DFT results

the gas-phase reaction Ru(C2H5)Cp(CO)2 + Si(NH2)4 → Ru(NHSi(NH2)3)Cp(CO)2 + C2H6 (second reactant: a molecular model of an amino group; surface modeled: silicon nitride) was studied in ωB97X-D3(BJ), where its r(Ru–N) for the bond formed in the first product equals 2.07 Å, its Mayer bond order (MBO) of the newly formed Ru–N bond in the first product equals 0.75, its partial atomic charge (Hirshfeld) on Ru in product 1 equals 0.39 e, its distance between the newly bonded H and C atoms in the second product equals 1.10 Å and its BO_Mayer(H–C) of the new bond in product 2 equals 0.98.
Within PBE0-D3(BJ), gaseous Ru(iPr-fmd)2 (iPr-fmd: N,N'-diisopropylformamidinato) is found to have a Ru-N bond length (central atom to ligand) of 2.078 Å, an IAO atomic charge at the Ru centre of 0.68 e and a Bader charge of the central Ru atom of 0.98 e.
Within ωB97X-D3(BJ), the reactant complex of the gas-phase ligand exchange Ru(Me-amd)2(CO)2 + Al(CH3)3 → Ru(Me-amd)(CH3)(CO)2 + Al(Me-amd)(CH3)2 (singlet; Me-amd: N,N'-dimethylacetamidinate) is found to have a scissile Ru–N bond distance of 2.08 Å, a Ru-N MBO (bond broken on reaction) of 0.85, a scissile Al–C bond distance of 1.98 Å, an Al-C MBO (bond broken on reaction) of 1.07, a Ru–C separation for the bond created by the reaction of 3.91 Å and a Mayer bond order of the new Ru–C bond made by the reaction of 0.00.
Within ωB97X-D3(BJ), the gas-phase reaction Ru(cyclo[CHCHCHCHN])(EtCp) + Si(OH)(NH2)3 → Ru(OSi(NH2)3)(EtCp) + cyclo[CHCHCHCHNH] (second reactant: a molecular model of a silanol on nitride; surface modeled: silicon nitride) is found to have a Ru–N interatomic distance for the bond that reacts in the first reactant of 2.18 Å, a MBO(Ru–N) for the reacting bond in the first reactant of 0.42, a Hirshfeld atomic charge on ruthenium in reactant 1 of 0.31 e, a H–O bond length (reacting bond, second reactant) of 0.96 Å and a Mayer bond order (MBO) of the reactive H–O bond in the second reactant of 0.94.